GaMo3Se3 (space group P-3)
functional: r2SCAN meta-GGA
magnetization M: 0.00 Bohr magnetons per atom

InGa2S3 (space group C2/c)
functional: the study of doping limits (r2SCAN+rVV10, against HSE06's band edges)
p-type doping limit above the VBM: -0.11 eV

Li2MgO2 (space group P4_2/nmc)
functional: r2SCAN meta-GGA
bulk modulus B: 94 GPa

Ni5V2O8 (space group Immm)
functional: r2SCAN+U
ρ: 5.95 g/cm^3
formation energy ΔEcp relative to the most competing phases: 70 meV/atom

Ca2Ru2O7 (space group Fd-3m)
functional: r2SCAN+U
magnetization M: 0.00 Bohr magnetons per atom

Ac2Ir2O7 (space group Fd-3m)
functional: r2SCAN meta-GGA
remark: the magnetic order is undecided
max. atomic moment: 0.36 μB
magnetic polarization J: 0.00 T
spin polarization ratio at the Fermi energy (absolute value): 0.00 %
FM stabilisation energy against the most favourable competing order: -2 meV per magnetic atom

CsRbKSnBS5 (space group P-1)
functional: r2SCAN+rVV10
shear modulus G: 8 GPa
elastic modulus (E): 22 GPa

TaFeOsAl (space group F-43m)
functional: r2SCAN meta-GGA
shear modulus G: 151 GPa
elastic modulus (E): 381 GPa

ordered Mg0.75Zn0.25O (space group I4/mmm)
functional: HSE06 hybrid DFT
formation energy: -2.46 eV/atom

AgZnBeAlTe4 (space group P222)
functional: r2SCAN+rVV10
ρ: 5.41 g/cm^3
formation energy ΔEcp relative to the most competing phases: 43 meV/atom
cohesive energy (E_coh): 3.22 eV/atom

RbMoO3 (space group Pm-3m), compare: mixture
functional: RPBE against the same mixture relaxed again
energy above the competing-phase mixture (RPBE): 253 meV/atom

Pt4InGe3 (space group Cmc2_1), (110)-oriented surface, slab: large
functional: the study of adsorption in BEEF-vdW (on RPBE's structures)
BEEF-vdW ensemble uncertainty in the H adsorption energy: 0.06 eV
BEEF-vdW uncertainty in the adsorption energy of CO: 0.15 eV
standard deviation of E_ads(H) − E_ads(CO) over the BEEF-vdW ensemble: 0.14 eV

Hf7AsO16 (space group P1), (010)-oriented surface
functional: r2SCAN meta-GGA
E_surf: 1.35 J/m2

PdCuBe4 (space group F-43m), compare: mixture
functional: BEEF-vdW
BEEF-vdW formation energy: -0.265 eV/atom
formation energy uncertainty from the BEEF-vdW ensemble: 0.051 eV/atom
spread of ΔE = E − E(competing-phase mixture): 10 meV/atom
proportion of ensemble members predicting it to be more stable than the competing-phase mixture: 82 %

FeCr2S4 (space group C2/m), (20-1) surface
functional: r2SCAN meta-GGA
remark: on (20−1), next to Cr and S
kinetic barrier to dissociation of surface-bound H2 with the r2SCAN meta-GGA: 1.07 eV
Ea(H2(g) dissociative adsorption, r2SCAN): 0.92 eV
r2SCAN dissociative adsorption energy of H2 (adjacent fragments): 0.62 eV
r²SCAN transition state energy for dissociative chemisorption of H2: 0.92 eV

ordered Hf0.875Zr0.125O2 (space group I-4m2)
functional: r2SCAN meta-GGA
magnetization M: 0.00 Bohr magnetons per atom

Cs2Te2 (space group Cmce)
functional: r2SCAN+rVV10
magnetization M: 0.00 Bohr magnetons per atom

ZnGaIr4Te4 (space group P-3m1), (0001)-oriented surface
functional: r2SCAN meta-GGA
E_surf: 0.08 J/m2

Co2ZnSb (space group P-3m1)
functional: r2SCAN meta-GGA
bulk modulus B: 44 GPa

Ca3MgCdO5 (space group Cm)
functional: r2SCAN, without spin-orbit coupling, over all directions
electron effective mass: 0.40 mₑ

Zr3AsN3 (space group P-31m)
functional: r2SCAN meta-GGA
V/N: 16.3 Å³ per atom

CaO2 (space group Pa-3), (511)-oriented surface
functional: r2SCAN+rVV10
remark: may be polar
E_surf: 1.07 J/m2

BaTi6Tc4Bi2 (space group P4/mmm), (001)-oriented surface, differently terminated
functional: r2SCAN meta-GGA
E_surf: 0.75 J/m2

MnPt4 (space group I4/m), (121)-oriented surface
functional: RPBE
RPBE-calculated hydrogen adsorption energy ΔE_H*: -0.40 eV